Q: What does GGA-PBE give for Ta3Nb3Si4 [Amm2] (+1.6% biaxial strain in the (001) plane)?
A: The DOS near E_F (about ±0.2 eV) is 0.636 states/eV per atom, the E(ε) − E(0) is 8.721 meV/atom and the direction-averaged in-plane stress σ_ip (positive for tension) is 5.538 GPa.

Task: estimate the PET-MAD-S 1.6 (machine-learned potential) result for Al4PAs2Sb [Pmm2] (+2.4% uniaxial strain along [100], other dimensions held).
Answer: E(ε) − E(0) 4.865 meV/atom and uniaxial stress (tension positive) 2.691 GPa